amorphous InGaZnO4 quenched at 3 K/ps, Ga atom (bonded to 4 O; 2.60 Å from the defect) at interstitial H (charge +1; as a hydroxyl; nearest metals Zn at 2.6 Å, Ga at 2.6 Å, Zn at 2.7 Å, In at 2.8 Å and In at 3.2 Å) by LAK on r2SCAN geometries (remark: such values missed their lab check; a learned potential made the glass; includes a lasting rearrangement of the glass) => C_Q(⁷¹Ga) 13.5 MHz
amorphous InGaZnO_x (In/Ga/Zn molar ratio 3/2/1), Ga atom (bonded to 4 O; 3.25 Å from the defect) at an O vacancy holding one H (charge -1; as H on metal; the missing O was bonded to 2 In and 1 Zn; nearest metals In at 2.0 Å, Zn at 2.3 Å, In at 2.5 Å, Ga at 2.8 Å and Ga at 3.4 Å) by HSE06 on r2SCAN geometries (remark: such values missed their lab check; a learned potential made the glass; it may ionize in a larger cell; metals trap two of the electrons, and in HSE06 such forms are almost never as stable as charge +1) => C_Q(⁷¹Ga) -11.4 MHz